## ScZrGe (P4/nmm, no. 129)
r²SCAN results
reflectivity (450 nm): 51 %
reflectivity (550 nm): 52 %
reflectivity (633 nm): 49 %
reflectivity (650 nm): 47 %

## Sr3Ti2O6 (Immm, no. 71)
r²SCAN+U results
Sr 4d partial density of states at the Fermi level per eV per Sr atom: 0.027
Ti 3d partial density of states at the Fermi level per eV per Ti atom: 0.48
O 2p partial density of states at the Fermi level per eV per O atom: 0.031

## BaMn2(PO4)2 (I41/acd, no. 142)
r²SCAN+U results
number of 2p electrons per oxygen atom in filled states: 5.1
occupied O 2p band centre relative to the VBM: -3.76 eV

## V4C2P (Cmcm, no. 63)
r²SCAN results
colour parameter L*: 78
a* value: 2
color parameter b*: 3
CIELAB chroma C*: 3